DFT results

Within r2SCAN+rVV10, a Sn atom (bonded to 4 N) of intact adsorbed Sn(NMe2)4 on fluorinated monoclinic HfO2(-111), with 18.3 F per nm² (coverage 0.76 per nm²) (remark: the surface is metastable, as it has a lower form; a bond of the surface opens) is found to have a Sn-N bond length (min) of 2.01 angstrom, a longest Sn–N bond length of 2.14 angstrom and a Δz above the uppermost heavy atom of the adsorbate-free surface of 3.2 angstrom.